{"formula": "MgZnO2", "sg": "Pmc21", "case": "P on Zn's site, an ordered alloy", "xc": "HSE06", "remark": "this charge state isn't settled", "minimum P–O interatomic distance in charge state +3 [Å]": 1.56, "P dopant offset from the lattice site at q = +3 [Å]": 0.06, "minimum P–O interatomic distance in charge state +1 [Å]": 1.65, "P dopant offset from the lattice site at q = +1 [Å]": 0.10}
{"formula": "α-NbO2", "sg": "I41/a", "case": "P interstitial (P_i)", "xc": "HSE06", "remark": "this charge state isn't settled", "minimum P–O interatomic distance in charge state +7 [Å]": 1.65}